* CH$_3$ adsorbate on the CoAl(110) slab with mixed Al–Co termination and a pre-existing Cl adlayer of 6.6 atoms/nm², A = 0.91 nm²: RPBE//rev-vdW-DF2 (remark: the same calculation in rev-vdW-DF2 missed its lab check on clean surfaces) adsorption energy E$_{ads}$ (negative = bound) -0.78 eV, change in adsorption energy relative to the clean surface (positive = weaker binding) 0.91 eV
* SiH$_3$Cl on Co/Si-terminated CoSi(100) with 1.3 iPr-amd nm⁻² preadsorbed, 1.56 nm² cell, iPr-amd: N,N'-diisopropylacetamidinate: r2SCAN+rVV10//rev-vdW-DF2 (remark: the same calculation in rev-vdW-DF2 missed its lab check on clean surfaces; it may split as it lands; the slab's lower magnetic state isn't used) adsorption energy E$_{ads}$ (negative = bound) -1.92 eV
* dicobalt hexacarbonyl tert-butylacetylene adsorbed on Ge(100)-(2×1), with one OH and one H on each dimer, and every OH on the same side of the row, 0.78 intact molecules per nm²: ωB97M-V//r2SCAN+rVV10 (remark: not checked against measurements) adsorption energy (negative if bound) -0.86 eV
* Ir(CH$_2$CHCH$_2$)(CO)$_3$ on NH/Ir(211) at a precoverage of 7.7 NH/nm², A = 1.82 nm²: r2SCAN+rVV10//rev-vdW-DF2 (remark: the same calculation in rev-vdW-DF2 missed its lab check on clean surfaces; an adsorbed state may be short-lived; it may split as it lands) adsorption energy E$_{ads}$ (negative = bound) -3.80 eV, change in adsorption energy relative to the clean surface (positive = weaker binding) 0.92 eV
* HI(ads) on Rh(111) precovered with cyclopentadienyl (Cp) groups at 1.9 per nm², A = 1.57 nm²: rev-vdW-DF2 (remark: this method missed its lab check on clean surfaces) adsorption energy E$_{ads}$ (negative = bound) -0.63 eV
* pyridine adsorbed on AlN(10-10), with one OH on each top Al and one H on each top N, 1.08 intact molecules per nm²: rev-vdW-DF2//r2SCAN+rVV10 (remark: not checked against measurements; the surface is metastable, as it has a lower form) adsorption energy (negative if bound) -0.55 eV
* atomic F adsorbed on Al/Cu-terminated θ-CuAl2(101): RPBE//rev-vdW-DF2 (remark: the same calculation in rev-vdW-DF2 missed its lab check) adsorption energy E$_{ads}$ (negative = bound) -5.03 eV, formation energy relative to HF(g) and H$_2$(g) -1.34 eV
* MoO$_2$Cl$_2$ on GaN(10$\bar{1}$0) where each outermost Ga holds one OH and each outermost N holds one H, 1.01 intact molecules per nm²: ωB97M-V//r2SCAN+rVV10 (remark: not checked against measurements) adsorption energy (negative if bound) -1.81 eV
* Ru(dmpd)2 adsorbed on Ru(10-15) precovered with 1.2 dmpd per nm², 1.69 nm² cell, dmpd: 2,4-dimethylpentadienyl: optB88-vdW//rev-vdW-DF2 (remark: the same calculation in rev-vdW-DF2 missed its lab check on clean surfaces; an adsorbed state may be short-lived) adsorption energy E$_{ads}$ (negative = bound) -3.16 eV, change in adsorption energy relative to the clean surface (positive = weaker binding) 1.26 eV
* O$_3$ adsorption complex on hydroxylated α-Al$_2$O$_3$(0001) (5.1 terminal OH/nm², 5.1 bridging OH/nm²), 0.73 intact molecules per nm²: rev-vdW-DF2//r2SCAN+rVV10 (remark: not checked against measurements; a bond of the surface opens) adsorption energy (negative if bound) -0.39 eV
* Mo(CO)6(ads) on O-precovered Mo(321) with an O areal density of 10.8 × 10^14 cm⁻², 1.67 nm² cell: r2SCAN+rVV10//rev-vdW-DF2 (remark: the same calculation in rev-vdW-DF2 missed its lab check on clean surfaces; an adsorbed state may be short-lived) adsorption energy E$_{ads}$ (negative = bound) -0.65 eV
* CoCp(CO)2 adsorbed on Si-terminated CoSi2(111) precovered with 6.1 I per nm², 1.49 nm² cell: optB88-vdW//rev-vdW-DF2 (remark: the same calculation in rev-vdW-DF2 missed its lab check on clean surfaces; the search may have missed a lower arrangement of the layer) adsorption energy E$_{ads}$ (negative = bound) -0.68 eV
* HNMe2 adsorbed on bare Nb(110), 0.81 intact molecules per nm²: r2SCAN+rVV10 (remark: this method missed its lab check) adsorption energy (negative if bound) -1.29 eV
* Ru(EtCp)2 adsorbed on hydroxylated monoclinic HfO2(001), with 7.6 bridging OH per nm², 0.95 intact molecules per nm²: rev-vdW-DF2//r2SCAN+rVV10 (remark: not checked against measurements) adsorption energy (negative if bound) -0.88 eV
* Al/Ru-terminated RuAl(110) with adsorbed CH$_3$C(O)CHCCH$_2$: r2SCAN+rVV10//rev-vdW-DF2 (remark: the same calculation in rev-vdW-DF2 missed its lab check; the slab's lower magnetic state isn't used) adsorption energy E$_{ads}$ (negative = bound) -3.69 eV, E$_f$ [CH$_4$(g)/H$_2$O(g)/H$_2$(g) reference] 4.42 eV
* Ni(PF3)4 adsorbed on Ni/Si-terminated NiSi(111) precovered with 3.9 I per nm², 1.54 nm² cell: rev-vdW-DF2 (remark: this method missed its lab check on clean surfaces) adsorption energy E$_{ads}$ (negative = bound) -0.54 eV, change in adsorption energy relative to the clean surface (positive = weaker binding) -0.01 eV
* Ta(NtBu)(NEt2)3 adsorbed on Si(111), with one Cl on each top Si atom, 0.65 intact molecules per nm²: r2SCAN+rVV10 (remark: not checked against measurements; the gap nearly closes, so it's sensitive to the cell and method) adsorption energy (negative if bound) -0.79 eV
* SiMe3Cl adsorbed on graphite(0001), 0.77 intact molecules per nm²: rev-vdW-DF2//r2SCAN+rVV10 (remark: not checked against measurements) adsorption energy (negative if bound) -0.39 eV
* CoCp(CO)2 adsorbed on hydroxylated bixbyite In2O3(111), with 3.4 bridging OH per nm², 0.56 intact molecules per nm²: HSE06-D3//r2SCAN+rVV10 (remark: not checked against measurements; a bond of the surface opens) adsorption energy (negative if bound) -1.12 eV
* CH4 adsorbed on InP(100)-(2×2), ending in P dimers with one H each, coverage 0.72 per nm², intact: r2SCAN+rVV10 (remark: not checked against measurements) adsorption energy (negative if bound) -0.21 eV
* AlEt3 adsorbed on bare hexagonal La2O3(0001), 0.83 intact molecules per nm²: HSE06-D3//r2SCAN+rVV10 (remark: not checked against measurements; counts from the monomer, though the vapour can be largely dimers) adsorption energy (negative if bound) -2.86 eV
* InMe3 adsorbed on fluorinated anatase TiO2(001), with 4.7 terminal F per nm², 0.78 intact molecules per nm²: rev-vdW-DF2//r2SCAN+rVV10 (remark: not checked against measurements; the real surface's reconstruction is left out; a bond of the surface opens) adsorption energy (negative if bound) -0.85 eV
* Hdmap adsorbed on Al-terminated NiAl(100), Hdmap: 1-dimethylamino-2-propanol: rev-vdW-DF2 (remark: this method missed its lab check) adsorption energy E$_{ads}$ (negative = bound) -1.62 eV, formation energy ΔE$_f$ with respect to gaseous CH$_4$, H$_2$O, NH$_3$ and H$_2$ 2.89 eV
* Ta(NtBu)(NEt2)3 adsorbed on a free monolayer of WSe2, coverage 0.66 per nm², intact: r2SCAN+rVV10 (remark: not checked against measurements) adsorption energy (negative if bound) -1.01 eV
* AlCl3 adsorbed on Al/Ir-terminated IrAl(110) precovered with 2.9 CH2CHCH2 per nm², 1.02 nm² cell: r2SCAN+rVV10//rev-vdW-DF2 (remark: the same calculation in rev-vdW-DF2 missed its lab check on clean surfaces) adsorption energy E$_{ads}$ (negative = bound) -2.82 eV, change in adsorption energy relative to the clean surface (positive = weaker binding) -0.53 eV
* NiCl$_2$ on the Ni-terminated (100) surface of δ-Ni$_2$Si (axes b < a < c) bearing 5.7 Cl atoms per nm², A = 1.05 nm²: r2SCAN+rVV10//rev-vdW-DF2 (remark: the same calculation in rev-vdW-DF2 missed its lab check on clean surfaces; an adsorbed state may be short-lived; it may split as it lands) adsorption energy E$_{ads}$ (negative = bound) -3.19 eV, change in adsorption energy relative to the clean surface (positive = weaker binding) 0.50 eV
* C$_6$H$_6$–MoSi$_2$(110) adsorption system (tetragonal substrate, molybdenum/silicon surface termination): optB88-vdW//rev-vdW-DF2 (remark: the same calculation in rev-vdW-DF2 missed its lab check) adsorption energy E$_{ads}$ (negative = bound) -0.82 eV, formation energy relative to CH$_4$(g) and H$_2$(g) 5.46 eV
* atomic F adsorbed on Ru/Si-terminated CsCl-type RuSi(110) precovered with 10.3 F per nm², A = 0.97 nm²: RPBE//rev-vdW-DF2 (remark: the same calculation in rev-vdW-DF2 missed its lab check on clean surfaces; the surface itself rearranges; the layer rearranges into a lower form than its reference; an adsorbed state may be short-lived; the search may have missed a lower arrangement of the layer; may include a further rebuilding of the surface; the layer is metastable) adsorption energy E$_{ads}$ (negative = bound) -3.72 eV, change in adsorption energy relative to the clean surface (positive = weaker binding) 0.59 eV
* NF$_3$ on Si$_{0.5}$Ge$_{0.5}$(100) where every dimer has OH on its Si atom and H on its Ge atom, these alternating sides along the row, 0.82 intact molecules per nm²: RPBE-D3//r2SCAN+rVV10 (remark: not checked against measurements; one random arrangement of the alloy; at best metastable, as a reacted form is lower in r2SCAN+rVV10) adsorption energy (negative if bound) -0.10 eV
* SiH$_2$Cl$_2$/GaP(110), clean surface, 0.80 intact molecules per nm²: RPBE-D3//r2SCAN+rVV10 (remark: the same calculation in r2SCAN+rVV10 missed its lab check; at best metastable, as a reacted form is lower in r2SCAN+rVV10) adsorption energy (negative if bound) -0.41 eV
* atomic I adsorbed on Si-terminated C54-TiSi2(111) precovered with 3.9 (Cp) per nm², 1.82 nm² cell: optB88-vdW//rev-vdW-DF2 (remark: the same calculation in rev-vdW-DF2 missed its lab check on clean surfaces; the surface itself rearranges; the layer has a lower arrangement that the search missed) adsorption energy E$_{ads}$ (negative = bound) -2.12 eV
* SiCl$_4$ on Si-terminated tetragonal WSi$_2$(112) in the presence of preadsorbed nitrogen (7.2 × 10¹⁴ atoms/cm²), A = 1.24 nm²: optB88-vdW//rev-vdW-DF2 (remark: the same calculation in rev-vdW-DF2 missed its lab check on clean surfaces; the surface itself rearranges) adsorption energy E$_{ads}$ (negative = bound) -0.66 eV, change in adsorption energy relative to the clean surface (positive = weaker binding) -0.14 eV